Computed values

Al2 Ga1 O6 Sc1 (R3m, No. 160) | r²SCAN | electron effective mass: 0.47 electron masses
In3 La1 Pt1 (I4mm, No. 107), under biaxial strain of -1% in the (001) plane | PET-OMAD-S (machine-learned potential) | volume: 24 Å³ per atom